Q: What does r²SCAN+rVV10 give for a full inhibitor layer of 1,3-dimethylimidazol-2-ylidene (bound by IMe → C5H7N2* + ½ H2) on clean Mo(110) (1.54 nm² slab cell, inhibitor loading 2.6 molecules/nm²)?
A: The mean C-Mo bond length to the surface is 2.40 Å, the mean N-Mo bond length to the surface is 2.15 Å, the average total Bader charge of the largest chemisorbed fragment of a molecule is -1.41 e and the change in the cell's dipole moment from the uninhibited surface (positive if its positive end points outward) is 2.01 e Å.